Within r2SCAN-L, the cadmium zinc sulfide CdZn3S4 (Amm2) is found to have a formation enthalpy of -0.89 eV/atom.
Within WC, the zirconium vanadium nitride ZrVN2 (P-6) (remark: doubtful: it includes the strain energy of another functional's geometry) is found to have a formation enthalpy of -1.55 eV/atom.
Within MACE-MPA-0 (machine-learned potential), the cesium scandium manganese chloride CsScMnCl6 (P312) is found to have a formation enthalpy of -1.91 eV/atom.
Within OFR2, the rubidium potassium gold arsenide RbKAuAs (Amm2) is found to have a formation enthalpy of -0.53 eV/atom.
the scandium aluminum oxide Sc3AlO (P63/mmc) was studied in DFT (PBEsol), where its formation enthalpy equals -1.48 eV/atom.
Mo4STe7 (P3m1) was studied in DFT-LDA (remark: doubtful: it includes the strain energy of another functional's geometry), where its formation enthalpy equals -0.32 eV/atom.
Within r2SCAN meta-GGA, Sr5S4Se (C2/m) is found to have a formation enthalpy of -2.46 eV/atom.
Within DFT-LDA, InSbSSe2 (P3m1) (remark: doubtful: it includes the strain energy of another functional's geometry) is found to have a formation enthalpy of -0.41 eV/atom.
Within DFT (PBEsol), the titanium vanadium aluminum carbide TiV5Al2C4 (P3m1) is found to have a formation enthalpy of -0.64 eV/atom.
Within DFT-LDA, Pb5Hg2S4Se3 (R3m) (remark: doubtful: it includes the strain energy of another functional's geometry) is found to have a formation enthalpy of -0.45 eV/atom.
Sr2Y (I4/mmm) was studied in HSE06 hybrid DFT (remark: doubtful: it includes the strain energy of another functional's geometry), where its formation enthalpy equals 0.25 eV/atom.
Within LAK, Al5N2P3 (R3m) (remark: doubtful: it includes the strain energy of another functional's geometry) is found to have a formation enthalpy of -0.72 eV/atom.
Within DFT-LDA, the scandium niobium silicide ScNb2Si2 (P4/mbm) is found to have a formation enthalpy of -0.79 eV/atom.
Within r2SCAN+SOC, Al3BAs3Sb (P3m1) is found to have a formation enthalpy of -0.16 eV/atom.
In2CdTe2Se2 (C2) was studied in r2SCAN-L (remark: doubtful: it includes the strain energy of another functional's geometry), where its formation enthalpy equals -0.58 eV/atom.
Cs4Br3I (Cmmm) was studied in PET-OMAD-S (machine-learned potential), where its formation enthalpy equals -1.83 eV/atom.